Compound  Space group  Method  Remark  Result
GeO₂ (germanium oxide)  Cc, #9  r²SCAN  elastically unstable  44 component of the elastic stiffness tensor in Voigt notation 4.7 GPa; 55 component of the elastic stiffness tensor in Voigt notation 21.3 GPa; 66 component of the elastic stiffness tensor in Voigt notation 4.2 GPa; 15 component of the elastic stiffness tensor in Voigt notation -0.3 GPa; 25 component of the elastic stiffness tensor in Voigt notation -8.5 GPa; 35 component of the elastic stiffness tensor in Voigt notation -0.8 GPa
Ti₄BaN₆  Cmcm, #63  r²SCAN  -  11 component of the elastic stiffness tensor in Voigt notation 435 GPa; 12 component of the elastic stiffness tensor in Voigt notation 86.5 GPa; 13 component of the elastic stiffness tensor in Voigt notation 133 GPa; 22 component of the elastic stiffness tensor in Voigt notation 408 GPa; 23 component of the elastic stiffness tensor in Voigt notation 115 GPa; 33 component of the elastic stiffness tensor in Voigt notation 318 GPa
Zn₂Au₂Sr₃Sb₄  P-3m1, #164  r2SCAN+rVV10  -  11 component of the elastic stiffness tensor in Voigt notation 119 GPa; 12 component of the elastic stiffness tensor in Voigt notation 48.7 GPa; 13 component of the elastic stiffness tensor in Voigt notation 25.5 GPa; 33 component of the elastic stiffness tensor in Voigt notation 71.1 GPa; 44 component of the elastic stiffness tensor in Voigt notation 19.9 GPa; 14 component of the elastic stiffness tensor in Voigt notation -4.6 GPa
Sc4AsP2  Cmcm  r²SCAN  -  11 component of the elastic stiffness tensor in Voigt notation 175 GPa; 12 component of the elastic stiffness tensor in Voigt notation 59.2 GPa; 13 component of the elastic stiffness tensor in Voigt notation 47.2 GPa; 22 component of the elastic stiffness tensor in Voigt notation 144 GPa; 23 component of the elastic stiffness tensor in Voigt notation 67.8 GPa; 33 component of the elastic stiffness tensor in Voigt notation 154 GPa
Nb₂Hf  Fd-3m, #227  r²SCAN  -  11 component of the elastic stiffness tensor in Voigt notation 185 GPa; 12 component of the elastic stiffness tensor in Voigt notation 133 GPa; 44 component of the elastic stiffness tensor in Voigt notation 26.4 GPa
BiPt₂Y₅  I4/mcm, #140  r²SCAN  -  11 component of the elastic stiffness tensor in Voigt notation 95.3 GPa; 12 component of the elastic stiffness tensor in Voigt notation 54.1 GPa; 13 component of the elastic stiffness tensor in Voigt notation 60.6 GPa; 33 component of the elastic stiffness tensor in Voigt notation 75.7 GPa; 44 component of the elastic stiffness tensor in Voigt notation 37.4 GPa; 66 component of the elastic stiffness tensor in Voigt notation 28.3 GPa
Bi7Ta3O18  P1  r²SCAN  -  11 component of the elastic stiffness tensor in Voigt notation 179 GPa; 12 component of the elastic stiffness tensor in Voigt notation 68.3 GPa; 13 component of the elastic stiffness tensor in Voigt notation 41.0 GPa; 22 component of the elastic stiffness tensor in Voigt notation 260 GPa; 23 component of the elastic stiffness tensor in Voigt notation 45.6 GPa; 33 component of the elastic stiffness tensor in Voigt notation 128 GPa
PdIrSi₂  Pmc2₁, #26  r²SCAN  -  11 component of the elastic stiffness tensor in Voigt notation 229 GPa; 12 component of the elastic stiffness tensor in Voigt notation 161 GPa; 13 component of the elastic stiffness tensor in Voigt notation 146 GPa; 22 component of the elastic stiffness tensor in Voigt notation 315 GPa; 23 component of the elastic stiffness tensor in Voigt notation 111 GPa; 33 component of the elastic stiffness tensor in Voigt notation 384 GPa
CuHf₃Si₃  C2/m, #12  r²SCAN  -  46 component of the elastic stiffness tensor in Voigt notation -0.2 GPa
Sc5ZrRh6  Cmmm  r²SCAN  -  44 component of the elastic stiffness tensor in Voigt notation 56.9 GPa; 55 component of the elastic stiffness tensor in Voigt notation 56.7 GPa; 66 component of the elastic stiffness tensor in Voigt notation 36.5 GPa
Y2Ru2Zn2C  C2/m  r²SCAN  -  46 component of the elastic stiffness tensor in Voigt notation 2.5 GPa
C₂H₄N₂O₄  P-1, #2  r2SCAN+rVV10  -  45 component of the elastic stiffness tensor in Voigt notation 0.8 GPa; 46 component of the elastic stiffness tensor in Voigt notation -0.1 GPa; 56 component of the elastic stiffness tensor in Voigt notation 0.7 GPa
CuRhSe4  P2/m  r²SCAN  -  46 component of the elastic stiffness tensor in Voigt notation -5.4 GPa
InMn₂AgTe₄  I-42m, #121  r2SCAN+rVV10  -  11 component of the elastic stiffness tensor in Voigt notation 54.1 GPa; 12 component of the elastic stiffness tensor in Voigt notation 38.1 GPa; 13 component of the elastic stiffness tensor in Voigt notation 38.0 GPa; 33 component of the elastic stiffness tensor in Voigt notation 52.3 GPa; 44 component of the elastic stiffness tensor in Voigt notation 17.2 GPa; 66 component of the elastic stiffness tensor in Voigt notation 17.2 GPa
MgCoZn11  C2/m  r²SCAN  -  44 component of the elastic stiffness tensor in Voigt notation 60.2 GPa; 55 component of the elastic stiffness tensor in Voigt notation 35.7 GPa; 66 component of the elastic stiffness tensor in Voigt notation 13.9 GPa; 15 component of the elastic stiffness tensor in Voigt notation -6.7 GPa; 25 component of the elastic stiffness tensor in Voigt notation -5.5 GPa; 35 component of the elastic stiffness tensor in Voigt notation 8.1 GPa
CoMnTi₂  Fm-3m, #225  r²SCAN  -  11 component of the elastic stiffness tensor in Voigt notation 362 GPa; 12 component of the elastic stiffness tensor in Voigt notation 97.7 GPa; 44 component of the elastic stiffness tensor in Voigt notation 79.5 GPa
Al₆Re  Cmcm, #63  r²SCAN  -  11 component of the elastic stiffness tensor in Voigt notation 270 GPa; 12 component of the elastic stiffness tensor in Voigt notation 50.1 GPa; 13 component of the elastic stiffness tensor in Voigt notation 66.2 GPa; 22 component of the elastic stiffness tensor in Voigt notation 243 GPa; 23 component of the elastic stiffness tensor in Voigt notation 71.6 GPa; 33 component of the elastic stiffness tensor in Voigt notation 213 GPa
GaCr₄C₂As  P-6m2, #187  r²SCAN  -  11 component of the elastic stiffness tensor in Voigt notation 263 GPa; 12 component of the elastic stiffness tensor in Voigt notation 109 GPa; 13 component of the elastic stiffness tensor in Voigt notation 84.0 GPa; 33 component of the elastic stiffness tensor in Voigt notation 252 GPa; 44 component of the elastic stiffness tensor in Voigt notation 104 GPa
BiMnO₅P  P-1, #2  r2SCAN+U  -  11 component of the elastic stiffness tensor in Voigt notation 111 GPa; 12 component of the elastic stiffness tensor in Voigt notation 43.9 GPa; 13 component of the elastic stiffness tensor in Voigt notation 45.6 GPa; 22 component of the elastic stiffness tensor in Voigt notation 129 GPa; 23 component of the elastic stiffness tensor in Voigt notation 44.8 GPa; 33 component of the elastic stiffness tensor in Voigt notation 145 GPa
Ti₃CuLa₂O₁₀  I-4m2, #119  r²SCAN  -  11 component of the elastic stiffness tensor in Voigt notation 348 GPa; 12 component of the elastic stiffness tensor in Voigt notation 92.7 GPa; 13 component of the elastic stiffness tensor in Voigt notation 104 GPa; 33 component of the elastic stiffness tensor in Voigt notation 144 GPa; 44 component of the elastic stiffness tensor in Voigt notation 64.2 GPa; 66 component of the elastic stiffness tensor in Voigt notation 104 GPa
parakeldyshite (ZrNa₂Si₂O₇)  -  r²SCAN  -  24 component of the elastic stiffness tensor in Voigt notation 1.9 GPa; 25 component of the elastic stiffness tensor in Voigt notation 7.5 GPa; 26 component of the elastic stiffness tensor in Voigt notation 9.6 GPa; 34 component of the elastic stiffness tensor in Voigt notation -13.7 GPa; 35 component of the elastic stiffness tensor in Voigt notation 14.0 GPa; 36 component of the elastic stiffness tensor in Voigt notation 12.8 GPa
RhLa₃C₄  C2/m, #12  r²SCAN  -  44 component of the elastic stiffness tensor in Voigt notation 59.4 GPa; 55 component of the elastic stiffness tensor in Voigt notation 34.4 GPa; 66 component of the elastic stiffness tensor in Voigt notation 8.3 GPa; 15 component of the elastic stiffness tensor in Voigt notation -35.3 GPa; 25 component of the elastic stiffness tensor in Voigt notation 2.4 GPa; 35 component of the elastic stiffness tensor in Voigt notation 14.3 GPa
Na₃B₃O₈H₄  Cc, #9  r²SCAN  -  11 component of the elastic stiffness tensor in Voigt notation 97.7 GPa; 12 component of the elastic stiffness tensor in Voigt notation 35.1 GPa; 13 component of the elastic stiffness tensor in Voigt notation 30.0 GPa; 22 component of the elastic stiffness tensor in Voigt notation 94.1 GPa; 23 component of the elastic stiffness tensor in Voigt notation 42.1 GPa; 33 component of the elastic stiffness tensor in Voigt notation 51.5 GPa
Bi₂ScBa  C2/m, #12  r2SCAN+rVV10  -  44 component of the elastic stiffness tensor in Voigt notation 18.1 GPa; 55 component of the elastic stiffness tensor in Voigt notation 27.3 GPa; 66 component of the elastic stiffness tensor in Voigt notation 21.1 GPa; 15 component of the elastic stiffness tensor in Voigt notation -1.7 GPa; 25 component of the elastic stiffness tensor in Voigt notation 3.4 GPa; 35 component of the elastic stiffness tensor in Voigt notation -6.2 GPa